First-principles data

Al2WO6 in P-31m (-3.6% biaxial strain in the (0001) plane) was studied in r²SCAN+D3(BJ)-ATM, where its lowest optical phonon frequency at Γ (imaginary shown as negative) equals 283.4 1/cm, its mean electronic dielectric constant ε∞ equals 4.814, its long-wavelength index of refraction (isotropic average) equals 2.194 and its optical birefringence (extraordinary minus ordinary) equals 0.206.

trigonal Ga₃NiSc₂ in P3m1 was studied in MACE-MPA-0 (machine-learned potential), where its cell volume per atom equals 17.1 A^3/atom.